DFT results

When a surface O atom (bonded to H and Si, and to Hf of the adsorbate; donating an H bond to O; 0.5 Å below the adsorbate-free surface's top heavy atom) beside intact adsorbed HfF4 on amorphous SiO2 with 4.1 OH per nm² (coverage 0.69 per nm²) is calculated with HSE06 ΔSCF on r2SCAN+rVV10 geometries (remark: its lab check passed, but had no case like this; one small patch, and a learned potential made the glass; the surface is metastable, as it has a lower form), the O 1s core ionization energy (relative to the vacuum level of the surface with no adsorbate, calibrated using one experimental peak) is 538.72 eV and the ΔBE(O 1s) vs. the substrate peak is 0.55 eV.
When an O atom (bonded to 2 Al at 1.83 to 1.89 Å and 1 La at 2.39 Å; bonded to the added La; 4.2 Å into the amorphous Al2O3 from the electrode's outer plane) at La on Al's site (3.6 Å into the amorphous Al2O3 from the electrode's outer plane) in a stack of a-Al2O3 between two TiN(001) contacts (5.2 extra O/nm²) is calculated with r2SCAN ΔSCF (remark: atoms' shifts narrowly missed their lab check; one small model of the interface; the stack has a lower, rebuilt form; includes a wider rearrangement of the stack; atoms move off their sites; the oxide's binding energies are probably too high), the O 1s core-level binding energy referenced to E_F and calibrated against one experimental peak is 529.84 eV.